Computed values

AlH₃(N(CH₃)₃) adsorbed on Mo(110) precovered with 14.3 Al per nm² (1.12 nm² of surface per periodic cell) was studied in rev-vdW-DF2 (remark: this method missed its lab check on clean surfaces), where its adsorption energy, with more negative values meaning stronger binding equals -1.70 eV.